DFT results

## RbLiZnO2 (rubidium lithium zinc oxide) (space group C2/m, monoclinic), (1 0 0) slab, 14.3 Å thick film
HISS results
remark: doubtful: it includes the strain energy of another functional's geometry
surface energy per unit area: 0.58 J/m^2

## Ba-Sc-Au compound BaScAu (space group P4/nmm, tetragonal)
r2SCAN+D3(BJ)-ATM results
average volume per atom: 29.6 Å^3/atom

## Ta-Cr-Mn compound Ta2CrMn3 (space group R-3m, rhombohedral), Mo-on-Ta substitution (Mo_{Ta}), 1 out of 8
optPBE-vdW results
average DOS within approximately ±0.4 eV of the Fermi level: 1.249 states/eV per atom
spin polarisation near the Fermi level: 7.69 %
total spin magnetic moment of the cell: 12.47 μ_B
maximum local spin moment: 1.214 μ_B

## Ca5Mg (space group P-6m2), Al substituting for Mg, 1 in 4
GGA-PBEsol results
⟨dNN⟩ (dopant site, 12-fold coordination): 3.573 Å
change in cell volume per atom: -0.234 %

## KMo6S8 (space group R-3)
MS0 results
average DOS within approximately ±0.4 eV of the Fermi level: 0.566 states/eV per atom

## Fe-Pt-Ni compound Fe2Pt2Ni5 (space group C2/m, monoclinic)
GGA-PBEsol results
shortest nearest-neighbor distance: 2.434 Å

## Pt3SSe3Te2 (space group Cm, monoclinic)
HSE results
theoretical band gap: 0.00 eV

## ordered Mg0.25Cd0.5Zn0.25O (space group P2/m, monoclinic), neutral vacancy on the Zn sublattice (V_{Zn}), supercell size: 32 atoms, reference: pure elements
HSE results
remark: doubtful: it includes the strain energy of another functional's geometry
ΔEf: 6.29 eV

## MgSc3Zn (space group Cmcm), (010) surface, 9.5 Å film
HSE results
work function: 3.30 eV

## Co-Pd compound Co8Pd (space group I4/mmm, tetragonal), Fe-on-Co substitution (Fe_{Co}) (next to 10 Co and 2 Pd), 1 out of 24
PBEsol+DMFT results
maximum long-time d-shell magnetic moment in the paramagnetic phase: 2.083 μ_B
largest instantaneous d-shell magnetic moment: 2.522 μ_B

## InSb (indium antimonide) (space group P4_2/mnm, tetragonal), (1 1 0) slab, 8.4 Å thick film
r²SCAN results
mean distance to the closest neighbouring atom: 2.827 Å
slab thickness d between the centres of the outermost atoms: 7.371 Å
shortest nearest-neighbor distance: 2.797 Å

## ordered Sc0.75In0.25N(1 0 0) slab (space group I4/mmm, tetragonal), 4.5 Å thick film
DFT-LDA results
E_vac − E_CBM: 2.98 eV